First-principles data

Q: What does r2SCAN+SOC give for orthorhombic YAu$_4$In (Cmmm)?
A: The E$_{form}$ is -0.57 eV per atom.

Q: What does GGA-PBEsol give for orthorhombic ZnHg$_3$SSe$_2$Te (Pmm2)?
A: The isotropic shear modulus μ (Hill approximation) is 16.62 GPa, the Young's modulus (Voigt–Reuss–Hill average) is 45.06 GPa, the highest zone-center phonon frequency of the computed cell is 248.4 cm⁻¹, the ΔE$_{mix}$ vs. Pmm2 Hg$_4$SSe$_2$Te and Pmm2 Zn$_4$SSe$_2$Te is 6.839 meV/atom, the Poisson's ratio (Hill) is 0.356 and the longitudinal sound velocity v$_l$ (polycrystalline) is 3.150 km s⁻¹.

Task: estimate the PET-OMAD-S (machine-learned potential) result for tetragonal CuSbN$_2$ (I-42d).
Answer: second-order elastic constant C$_{44}$ 49.19 GPa, Poisson's ratio (Hill) 0.381, longitudinal sound velocity v$_l$ (polycrystalline) 5.184 km s⁻¹, transverse elastic wave velocity in the polycrystal 2.275 km s⁻¹ and Debye temperature from elastic wave velocities 324.1 K

Task: estimate the PET-MAD-S 1.6 (machine-learned potential) result for cubic Ba$_4$Po$_3$S (Pm-3m).
Answer: softest optical mode frequency at q = 0 (negative if unstable) -41.00 cm⁻¹

Task: estimate the PET-OMAD-S (machine-learned potential) result for MgCu4P2 (P42/mnm).
Answer: E$_{form}$ -0.26 eV per atom

Q: What does HSE give for Hf4BN3 (Pm-3m)?
A: The softest optical mode frequency at q = 0 (negative if unstable) is 151.5 cm⁻¹.

Task: estimate the HSE result for triclinic AlIn$_3$N$_2$PAs (P1).
Answer: calculated bandgap 0.91 eV

Task: estimate the HSE06+D3(BJ) result for monoclinic BiSbS$_2$Te (P2/m).
Answer: E$_{form}$ -0.27 eV per atom